Simulation summary

1. O vacancy with added N near the amorphous Al2O3/amorphous InGaZn4O7 interface, within non-crystalline Al2O3, 0.2 Å from interface no. 1: HISS (remark: one site in one model; the passivant doesn't stay bonded at the defect; the defect moves or rebonds away from this site; includes a wider rearrangement of the stack; an unsure charge correction; the same calculation in HSE06 missed its lab check) Fermi level above the amorphous InGaZn4O7 VBM at which charge states +5 and +4 have equal formation energy 1.17 eV